Calculated properties

clean W(110) surface, reaction Mo(cht)(CO)3 → Mo(cht)(CO)2* + CO* (Mo(cht)(CO)3 = tricarbonyl(cycloheptatriene)molybdenum) at a full inhibitor layer of ethanol (bound by EtOH → C2H5O* + ½ H2; 6.7 per nm²), less one molecule per cell,, 1.48 nm² cell, gas at 10 Pa | transition-state theory on r2SCAN+rVV10 (remark: not checked against measurements; a higher saddle may lie on the way; a spectator ligand has slipped on or left its metal; from a constrained structure, not a true saddle; the reference layer relaxed to a lower form; with estimated vibrations) | log10 of the net rate per site in s⁻¹, ignoring competing reactions (150 °C): -21.7 | log10 of the net rate per site in s⁻¹, ignoring competing reactions (250 °C): -18.4 | log10 of the net rate per site in s⁻¹, ignoring competing reactions (350 °C): -16.1
amorphous SiO2 with 4.1 OH per nm², reaction RuCpEt(CO)2 → Ru(C5H5)Et(CO)* + CO (RuCpEt(CO)2 = dicarbonyl(cyclopentadienyl)(ethyl)ruthenium) at a full inhibitor layer of bis(dimethylamino)dimethylsilane (bound by SiMe2(NMe2)2 + H* → SiC4H12N* + C2H7N; 2.1 per nm²), less one molecule per cell,, 1.45 nm² cell, gas at 10 Pa | transition-state theory on r2SCAN+rVV10 (remark: not checked against measurements; a product has no bond to the surface, and might desorb; from a constrained structure, not a true saddle; one patch of a glass that a learned potential made; the reference layer relaxed to a lower form; the slab has a lower form; with estimated vibrations) | log10 of the net rate per site in s⁻¹, ignoring competing reactions (150 °C): -23.9 | log10 of the net rate per site in s⁻¹, ignoring competing reactions (250 °C): -19.5 | log10 of the net rate per site in s⁻¹, ignoring competing reactions (350 °C): -16.5
Si(100)-(2×1), with one NH2 and one H on each dimer, and every NH2 on the same side of the row, reaction Si-H* + HfCp(NMe2)3 → Si-Hf(C5H5)(NMe2)2* + HNMe2 (HfCp(NMe2)3 = (cyclopentadienyl)tris(dimethylamido)hafnium), 1.18 nm² cell, gas at 10 Pa | transition-state theory on r2SCAN+rVV10 (remark: this method missed its lab check on sticking probabilities; a lower path may exist; with estimated vibrations) | log10 of the net rate per site in s⁻¹, ignoring competing reactions (150 °C): -6.3 | log10 of the net rate per site in s⁻¹, ignoring competing reactions (250 °C): -6.1 | log10 of the net rate per site in s⁻¹, ignoring competing reactions (350 °C): -5.9 | log10 of the net rate per site in s⁻¹, ignoring competing reactions (450 °C): -5.8
clean Co(0001) surface, reaction Hf(NEtMe)4 → Hf(NEtMe)3* + NEtMe* (Hf(NEtMe)4 = tetrakis(ethylmethylamido)hafnium), 1.47 nm² cell, gas at 10 Pa | transition-state theory on rev-vdW-DF2//r2SCAN+rVV10 (remark: this method missed its lab check on sticking probabilities; crowded by its periodic images; from a constrained structure, not a true saddle; with estimated vibrations) | log10 of the net rate per site in s⁻¹, ignoring competing reactions (150 °C): 4.1 | log10 of the net rate per site in s⁻¹, ignoring competing reactions (250 °C): 4.1 | log10 of the net rate per site in s⁻¹, ignoring competing reactions (350 °C): 3.2 | log10 of the net rate per site in s⁻¹, ignoring competing reactions (450 °C): 0.5
clean Ru(0001) surface, reaction C8H17S* + H2O → OctSH + OH* at a full inhibitor layer of 1-octanethiol (bound by OctSH → C8H17S* + ½ H2; 5.7 per nm²), 1.57 nm² cell, gas at 10 Pa | transition-state theory on optB88-vdW//r2SCAN+rVV10 (remark: r2SCAN+rVV10 missed its lab check on layers' densities and losses; the loss may only thin the layer) | log10 of the net rate per site in s⁻¹, ignoring competing reactions (150 °C): -25.3 | log10 of the net rate per site in s⁻¹, ignoring competing reactions (250 °C): -18.8 | log10 of the net rate per site in s⁻¹, ignoring competing reactions (350 °C): -14.4 | log10 of the net rate per site in s⁻¹, ignoring competing reactions (450 °C): -11.2
a-HfO2 with a surface OH coverage of 6.7 per nm², reaction Hf(NMe2)4 → HfC8H24N4(H)* (in which the surface's O-H bond parts, with what it took from the surface in brackets; Hf(NMe2)4 = tetrakis(dimethylamido)hafnium) at a full inhibitor layer of phenylphosphonic acid (bound by PhPO3H2 + OH* → PC6H5O3* + H* + H2O; 3.3 per nm²), 1.19 nm² cell, gas at 10 Pa | transition-state theory on ωB97M-V//r2SCAN+rVV10 (remark: not checked against measurements; one patch of a glass that a learned potential made; the product can fall back, so it assumes a further step that takes 1 s; with estimated vibrations) | log10 of the net rate per site in s⁻¹, ignoring competing reactions (150 °C): -15.2 | log10 of the net rate per site in s⁻¹, ignoring competing reactions (250 °C): -16.2 | log10 of the net rate per site in s⁻¹, ignoring competing reactions (350 °C): -17.0
clean Cu(111) surface, reaction C4H9S* → C4H8S + H* at a full inhibitor layer of diethyl sulfide (bound by Et2S → C4H9S* + ½ H2; 2.7 per nm²), 1.48 nm² cell | transition-state theory on r2SCAN+rVV10 (remark: this method missed its lab check on layers' densities and losses; faster ways of decomposing weren't searched) | log10 of the net rate per site in s⁻¹, ignoring competing reactions (150 °C): 1.0 | log10 of the net rate per site in s⁻¹, ignoring competing reactions (250 °C): 3.3 | log10 of the net rate per site in s⁻¹, ignoring competing reactions (350 °C): 5.0 | log10 of the net rate per site in s⁻¹, ignoring competing reactions (450 °C): 6.1
amorphous Al2O3 surface with 7.2 F atoms per nm², reaction HfCl4 → HfCl3* + Cl* at a full inhibitor layer of aniline (bound by aniline → aniline*; 0.9 per nm²), 1.11 nm² cell, gas at 10 Pa | transition-state theory on rev-vdW-DF2//r2SCAN+rVV10 (remark: not checked against measurements; in the adsorbed product the ligand only bridges to the surface; one patch of a glass that a learned potential made; the product can fall back, so it assumes a further step that takes 1 s; the slab has a lower form; with estimated vibrations) | log10 of the net rate per site in s⁻¹, ignoring competing reactions (150 °C): -2.5 | log10 of the net rate per site in s⁻¹, ignoring competing reactions (250 °C): -4.8 | log10 of the net rate per site in s⁻¹, ignoring competing reactions (350 °C): -6.3
bare Rh(111), reaction [C4H9S]* + Hf(NMe2)4 → NMe2* + [C4H9S]Hf(NMe2)3 (Hf(NMe2)4 = tetrakis(dimethylamido)hafnium) at a full inhibitor layer of butanethiol (bound by BuSH → C4H9S* + ½ H2; 7.0 per nm²), less one molecule per cell,, 0.99 nm² cell, gas at 10 Pa | transition-state theory on r2SCAN+rVV10 (remark: not checked against measurements; a surface atom is drawn up, over an unknown barrier; an inhibitor lifts off the surface, over an unknown barrier; from a constrained structure, not a true saddle; r2SCAN+rVV10's magnetism here may be an artefact; the final products' energy is unknown; the reference layer relaxed to a lower form; with estimated vibrations) | log10 of the net rate per site in s⁻¹, ignoring competing reactions (150 °C): -44.1 | log10 of the net rate per site in s⁻¹, ignoring competing reactions (250 °C): -37.0 | log10 of the net rate per site in s⁻¹, ignoring competing reactions (350 °C): -32.1
β-Si3N4(0001) slab with coverages of 6.0 nm⁻² for Si-H and 6.0 nm⁻² for NH, reaction Si-H* + HfCp(NMe2)3 → Si-NMe2* + HfH(C5H5)(NMe2)2 (HfCp(NMe2)3 = (cyclopentadienyl)tris(dimethylamido)hafnium), 1.50 nm² cell, gas at 10 Pa | transition-state theory on r2SCAN+rVV10 (remark: this method missed its lab check on sticking probabilities; with estimated vibrations) | log10 of the net rate per site in s⁻¹, ignoring competing reactions (150 °C): -17.4 | log10 of the net rate per site in s⁻¹, ignoring competing reactions (250 °C): -15.2 | log10 of the net rate per site in s⁻¹, ignoring competing reactions (350 °C): -13.7 | log10 of the net rate per site in s⁻¹, ignoring competing reactions (450 °C): -12.6
wz-CoO(0001) with 5.7 bridging OH nm⁻², as a model of the native oxide on cobalt, reaction O-[C3H9Si]* + Hf(NMe2)4 → O-Hf(NMe2)3* + [C3H9Si]NMe2 (Hf(NMe2)4 = tetrakis(dimethylamido)hafnium) at a full inhibitor layer of (dimethylamino)trimethylsilane (bound by SiMe3(NMe2) + H* → SiC3H9* + C2H7N; 2.8 per nm²), less one molecule per cell,, 1.40 nm² cell, gas at 10 Pa | transition-state theory on rev-vdW-DF2//r2SCAN+rVV10 (remark: not checked against measurements; this method nearly closes the oxide's gap; with estimated vibrations) | log10 of the net rate per site in s⁻¹, ignoring competing reactions (150 °C): -13.9 | log10 of the net rate per site in s⁻¹, ignoring competing reactions (250 °C): -12.7 | log10 of the net rate per site in s⁻¹, ignoring competing reactions (350 °C): -11.8
amorphous WO3 slab with a surface OH density of 4.1 per nm², modeling the native oxide on tungsten, reaction C5H13O2Si* + H* → C3H8 + C2H6O2Si* at a full inhibitor layer of trimethoxy(propyl)silane (bound by Si(nPr)(OMe)3 + H* → SiC5H13O2* + CH4O; 2.0 per nm²), 1.46 nm² cell | transition-state theory on HSE06-D3(BJ)//r2SCAN+rVV10 (remark: r2SCAN+rVV10 missed its lab check on layers' densities and losses; a higher saddle may lie on the way; a lower path may exist; a structure isn't fully relaxed; one patch of a glass that a learned potential made; with estimated vibrations) | log10 of the net rate per site in s⁻¹, ignoring competing reactions (150 °C): -13.5 | log10 of the net rate per site in s⁻¹, ignoring competing reactions (250 °C): -8.6 | log10 of the net rate per site in s⁻¹, ignoring competing reactions (350 °C): -5.2 | log10 of the net rate per site in s⁻¹, ignoring competing reactions (450 °C): -2.8
bare Mo(110), reaction MoF6 → MoF4* + F* + F* at a full inhibitor layer of aniline (bound by aniline → C6H6N* + ½ H2; 2.6 per nm²), 1.54 nm² cell, gas at 10 Pa | transition-state theory on optB88-vdW//r2SCAN+rVV10 (remark: not checked against measurements; each molecule is taken to wait as the bound ion; the adsorbed precursor is ionized, so this holds only at about one per cell; the inhibitors move aside, over an unknown barrier; the product can fall back, so it assumes a further step that takes 1 s; with estimated vibrations) | log10 of the net rate per site in s⁻¹, ignoring competing reactions (250 °C): 2.6 | log10 of the net rate per site in s⁻¹, ignoring competing reactions (400 °C): 2.1 | log10 of the net rate per site in s⁻¹, ignoring competing reactions (550 °C): 1.2
distorted cubic TaN(100), bare, reaction Si(nPr)(OMe)3 → C6H15O3Si* + H* (by C-H scission, on the surface's metal atoms; Si(nPr)(OMe)3 = trimethoxy(propyl)silane), 1.54 nm² cell, gas at 10 Pa | transition-state theory on optB88-vdW//r2SCAN+rVV10 (remark: r2SCAN+rVV10 missed its lab check on sticking probabilities; a structure isn't fully relaxed; assumes that the H is carried off; its electronic state is in doubt; the ideal slab's distortion is peculiar to this cell) | log10 of the net rate per site in s⁻¹, ignoring competing reactions (150 °C): -2.8 | log10 of the net rate per site in s⁻¹, ignoring competing reactions (250 °C): -0.1 | log10 of the net rate per site in s⁻¹, ignoring competing reactions (350 °C): 1.8 | log10 of the net rate per site in s⁻¹, ignoring competing reactions (450 °C): 3.2
amorphous Si2N2O with 1.7 NH2, 3.4 OH and 3.4 NH per nm², reaction N-H* + Hf(OtBu)4 → N-Hf(OtBu)3* + tBuOH (Hf(OtBu)4 = tetrakis(tert-butoxo)hafnium), 1.18 nm² cell, gas at 10 Pa | transition-state theory on HSE06-D3(BJ)//r2SCAN+rVV10 (remark: r2SCAN+rVV10 missed its lab check on sticking probabilities; a lower, reacted state exists; crowded by its periodic images; its edge-sharing tetrahedra may be unusually reactive; one patch of a glass that a learned potential made; the slab has a lower form; with estimated vibrations) | log10 of the net rate per site in s⁻¹, ignoring competing reactions (150 °C): 1.7 | log10 of the net rate per site in s⁻¹, ignoring competing reactions (250 °C): 0.2 | log10 of the net rate per site in s⁻¹, ignoring competing reactions (350 °C): -0.8 | log10 of the net rate per site in s⁻¹, ignoring competing reactions (450 °C): -1.5
amorphous MoO3 with 4.1 OH per nm² (a model of molybdenum's native oxide), reaction O-H* + MoO2Cl2 → O-MoO2Cl* + HCl at a full inhibitor layer of ethanol (bound by EtOH + OH* → C2H5O* + H2O; 3.4 per nm²), less one molecule per cell,, 1.46 nm² cell, gas at 10 Pa | transition-state theory on HSE06-D3(BJ)//r2SCAN+rVV10 (remark: not checked against measurements; a structure isn't fully relaxed; from a constrained structure, not a true saddle; one patch of a glass that a learned potential made; with estimated vibrations) | log10 of the net rate per site in s⁻¹, ignoring competing reactions (250 °C): -2.0 | log10 of the net rate per site in s⁻¹, ignoring competing reactions (400 °C): -1.8 | log10 of the net rate per site in s⁻¹, ignoring competing reactions (550 °C): -1.6